First-principles data

HSE12s gives Ba4Sn2SiGe9 (Cm) (remark: doubtful: it includes the strain energy of another functional's geometry) an energy of mixing ΔE_mix (reference states: Ba4Sn3Ge9 and Ba4Si3Ge9, both in space group Cm) of 3.451 meV/atom.